{"compound": "Na4CsI5", "space_group": "Immm, orthorhombic", "method": "vdW-DF3-opt1", "calculated band gap [eV]": 3.37}
{"compound": "Au2ZrAl", "space_group": "P4/mmm, tetragonal", "method": "optB88-vdW", "calculated band gap [eV]": 0.00}
{"compound": "Sr4SSe3", "space_group": "Pmmm, orthorhombic", "method": "r2SCAN+D3(BJ)", "calculated band gap [eV]": 2.66}
{"compound": "Mn2PtPd", "space_group": "P4/mmm, tetragonal", "method": "hybrid DFT (HSE06)", "remark": "not the ground state", "calculated band gap [eV]": 0.00}
{"compound": "YGaF6", "space_group": "Fm-3m, cubic", "method": "hybrid DFT (HSE06)", "calculated band gap [eV]": 9.02}
{"compound": "Ba2ZrGeO6", "space_group": "Fm-3m, cubic", "system": "in the Ba2ZrSnO6 lattice", "method": "GW (G0W0 from r2SCAN)", "calculated band gap [eV]": 4.87}
{"compound": "LuTaSe4", "space_group": "P2/c, monoclinic", "system": "uniaxially strained by -3% along [010]", "method": "DD-RSH-CAM", "calculated band gap [eV]": 1.15}
{"compound": "AlTiPt6", "space_group": "P4/mmm, tetragonal", "method": "hybrid DFT (HSE06)", "calculated band gap [eV]": 0.00}
{"compound": "Ba3SrC8", "space_group": "C2, monoclinic", "system": "+1.8% shear, axes [100] and [010]", "method": "hybrid DFT (HSE06)", "calculated band gap [eV]": 3.44}
{"compound": "CH4", "space_group": "C2/c", "system": "at 2 GPa", "method": "rVV10", "calculated band gap [eV]": 7.67}
{"compound": "barium diphosphate", "space_group": "C2/m, monoclinic", "method": "r2SCAN+D3(BJ)", "calculated band gap [eV]": 5.35}
{"compound": "CdSnAsSb", "space_group": "R3m", "system": "+1.5% uniaxial strain along [0001]", "method": "hybrid DFT (HSE06)", "calculated band gap [eV]": 0.00}